First-principles data

AgPtF6 [P-1], at 300 K
functional: r2SCAN meta-GGA
κL along a in a single 100 nm grain: 1.2 W m-1 K-1
single-grain lattice thermal conductivity κl (b axis, 100 nm grain): 2.0 W m-1 K-1
c-axis lattice thermal conductivity of a single 100 nm grain: 2.0 W m-1 K-1

Y₂CaO₄ [Cmcm, orthorhombic]
functional: r2SCAN meta-GGA
remark: without LO-TO splitting
highest optical phonon frequency at Γ: 603 cm^-1

SrSiF [R-3m, rhombohedral]
functional: r2SCAN meta-GGA
maximum phonon wavenumber: 387 cm^-1
arithmetic mean of the phonon frequencies: 216 cm^-1
TD derived from the average phonon frequency: 414 K
largest phonon band gap: 0 cm^-1
ZPE: 40.1 meV/atom
specific heat capacity at constant volume cV (T = 298 K): 0.502 J/(g K)

ThCu₂Ba₂Se₅ [C2/m, monoclinic]
functional: r2SCAN and r2SCAN+rVV10
total (electronic + ionic) dielectric constant: 13.9